Computed values

Task: estimate the r2SCAN+U+rVV10 result for CsYVBr6 [P312, no. 149].
Answer: energy above the convex hull 51 meV/atom and density 3.64 g/cm³

Task: estimate the r2SCAN result for Ba3MgGa2 [P2_1/c, no. 14].
Answer: net spin moment 0.01 μB/atom

Task: estimate the r2SCAN result for LaY4Al2 [R-3m, no. 166].
Answer: incompressibility 49 GPa

Task: estimate the r2SCAN+rVV10 result for hydrazinium pentazolate ((N2H5)(N5)) [P2_1/c, no. 14].
Answer: formation energy 0.06 eV/atom

Task: estimate the r2SCAN+U result for Sr4NiTaO8 [Cmmm, no. 65].
Answer: mean Bader charge on strontium atoms 1.60 e, mean Bader charge on nickel atoms 1.47 e, mean Bader charge on tantalum atoms 2.93 e and mean Bader charge on oxygen atoms -1.35 e

Task: estimate the r2SCAN+U result for CuMg4O5 [I4/mmm, no. 139].
Answer: computed Eg (insulating spin channel) 3.28 eV

Q: What does r2SCAN+rVV10 give for Cs2K3H5 [C2/m, no. 12]?
A: The electron band mass is 0.57 m_e.

Q: What does r2SCAN give for Sr4SnSi3 [Pmm2, no. 25]?
A: The volume is 29.5 A^3/atom.

Task: estimate the r2SCAN result for GaAlO3 [R32, no. 155].
Answer: Vzz(Ga) 2.76 ×10²¹ V/m², asymmetry parameter of the electric field gradient at Ga 0.00, size of the Ga NMR quadrupolar coupling CQ 11.4 MHz, max. NQR freq. (Ga) 5.70 MHz, Vzz(Al) 0.53 ×10²¹ V/m² and asymmetry parameter of the electric field gradient at Al 0.00

Task: estimate the r2SCAN+SOC result for C12H21N2NaS [P-1, no. 2].
Answer: Eg (r2SCAN+SOC) 3.30 eV

Task: estimate the r2SCAN+rVV10 result for GeSbS [Pnna, no. 52].
Answer: average QTAIM atomic volume of Ge 18.6 Å3, average QTAIM atomic volume of Sb 33.4 Å3 and average QTAIM atomic volume of S 34.0 Å3

Task: estimate the r2SCAN result for ErNi3Al9 [R32, no. 155].
Answer: absorption cross section per unit volume of a small sphere in water from 400 to 700 nm 8.8 μm²/μm³ and absorption cross section per unit volume of a small sphere in water from 700 to 1350 nm 4.1 μm²/μm³